DFT results

Within PBEsol, the (110) facet of Y5CuGa4 (P4/mmm) (4.9 Å film) is found to have a density of states N(E) averaged over approximately EF ± 0.2 eV of 0.886 states/eV per atom.
Ge at the P position in AuPSe4 (P-1) (1 in 6) was studied in rVV10, where its calculated widest band gap in the vicinity of the Fermi level equals 0.523 eV and its calculated E_LUMO − E_HOMO equals 0.000 eV.
The (110) facet of MnFe3Co (Imm2) (7.9 Å film) was studied in r2SCAN, where its magnetic moment equals 2.62 Bohr magnetons per atom.
The (010) facet of BaCoO3 (Cmcm) (9.6 Å film) was studied in r2SCAN, where its EA equals 3.27 eV.
Within HSE06, Sn at the Si position in Au4Si (C222_1) (1 in 6) is found to have a density of states N(E) averaged over approximately EF ± 0.4 eV of 0.126 states/eV per atom.
Within r2SCAN, the (10-10) facet of ThIrAl (P-62m) (18.5 Å film) is found to have a mean nearest-neighbour distance of 2.761 angstrom, a slab thickness between the outermost nuclei of 17.34 angstrom and a shortest interatomic distance of 2.575 angstrom.
Within HSEsol, a slab model of the (10-11) surface of Na2Li2PbSb2 (about 8 Å thick (on the ordered crystal's own axes)) is found to have an IP of 3.93 eV.
Ba2CdZnO2S2 (P3m1) was studied in SevenNet-0+D3(BJ) (machine-learned potential), where its formation energy per atom equals -1.79 eV per atom.
The (11-20) facet of ordered Ca2AgIn0.5Ga0.5 (R-3m) (10.4 Å film) was studied in r2SCAN+SOC, where its workfunction equals 3.15 eV.
Within r2SCAN, a slab model of the (100) surface of SrScIn (about 7 Å thick (on the ordered crystal's own axes), with Al for the outermost In) is found to have a calculated band gap of 0.00 eV.
Within MACE-MPA-0 (machine-learned potential), Mn2Fe (C2/c) is found to have a volume per atom of 10.6 Å³/atom.
Au at the Ag position in Ba4Rh2Ag (I-42d) (1 in 4) was studied in r2SCAN, where its lattice constant a equals 9.828 angstrom, its unit cell dimension c equals 9.484 angstrom, its average bond length at the dopant site (8 nearest neighbors) equals 3.436 angstrom and its atomic volume change ΔΩ/Ω0 equals -0.487 %.
Within r2SCAN, Ba2SiSe5 (Cm) is found to have a formation energy per atom of -1.41 eV per atom.
Within PBEsol, neutral antisite As on the Ca sublattice in Ca2Pd3AgAs4 (P-4m2) (40-atom cell) is found to have a density of states N(E) averaged over approximately EF ± 0.4 eV of 0.353 states/eV per atom.
Within PBEsol, Mn2FeB2 (P4/mbm) is found to have a formation energy per atom of -0.45 eV per atom.
Within PBEsol, Zr at the Nb position in TiNbV4 (F-43m) (1 in 4) is found to have a substitution energy E_sub of 0.34 eV.
Within r2SCAN, Co at the Ni position in trirutile-type NiTa2O6 (1 in 4) is found to have a net spin magnetization integrated over the cell of 9 μ_B and a largest single-site spin moment (m_max) of 2.640 μ_B.
Within r2SCAN, Ca3MgGe8O20 (Pm) is found to have a formation energy per atom of -2.27 eV per atom.
The (100) facet of CsAlTe2 (I4/mcm) (13.4 Å film) was studied in LAK (remark: doubtful: it includes the strain energy of another functional's geometry), where its surface energy per unit area equals 0.22 J/m².
Within rMGGAC, the (110) facet of CdS (P4_2/mnm) (17.5 Å film) is found to have a workfunction of 4.72 eV. Measurements on CdS (P63mc) find a work function of 4.7 eV.
Rb2PdSe2 (Immm) was studied in LDA (remark: doubtful: it includes the strain energy of another functional's geometry), where its formation energy per atom equals -0.97 eV per atom.
Within r2SCAN+SOC, the (010) facet of MgIrP (P2_1/c) (10.3 Å film) (remark: doubtful: it includes the strain energy of another functional's geometry) is found to have a surface energy per unit area of 1.47 J/m².
The (110) facet of Ag4Zn5Al (P4/mmm) (5.9 Å film) was studied in HSE06 (remark: doubtful: it includes the strain energy of another functional's geometry), where its surface energy per unit area equals 0.91 J/m².
The (11-20) facet of CaBi2O6 (P-31m) (5.5 Å film) was studied in PBEsol, where its surface energy per unit area equals 1.03 J/m².